Computed values

PET-OMat-S (machine-learned potential) gives trigonal Zr$_{2}$MoC$_{3}$ (space group P3m1, no. 156) a min. optical phonon freq. at Γ (imag. as negative) of 74.75 cm^-1.
DFT (r2SCAN) predicts that In5AlP4Bi2 (space group P3m1) has a V/N of 28.6 Å³ per atom.
DFT (PBEsol) gives cubic FeAlSr$_{6}$O$_{2}$ (space group Fm-3m, no. 225) (remark: doubtful) a volumetric mass density of 4.061 g/cm3, an average nearest-neighbour interatomic distance of 2.750 Å, a unit-cell parameter a of 10.16 Å, an average distance between Al and its 12 nearest neighbours of 3.591 Å and an average distance between Fe and its 12 nearest neighbours of 3.591 Å.
DFT (LDA) gives tetragonal SnTi$_{2}$AsTe$_{2}$ (space group P-4m2, no. 115) a V/N of 20.1 Å³ per atom.